DFT results

According to hybrid DFT (HSE06), Mo$_{2}$SrO$_{4}$ (space group I4$_{1}$/amd) has a net moment of 0.00 μB per atom.
At the DFT (PBEsol) level, lithium niobate-type magnesium titanate (-1% biaxial strain in the (10-10) plane) shows an energy relative to the unstrained cell of 1.949 meV/atom and a mean in-plane stress, positive in tension of -3.103 GPa.
At the DFT (PBEsol) level, BaMnRhP2 (space group I-4m2) (remark: without LO-TO splitting) shows a top optical phonon of 402 cm⁻¹.
According to r2SCAN0, MgAs$_{2}$O$_{6}$ (space group P$\bar{3}$1m) has a calculated band gap of 6.61 eV.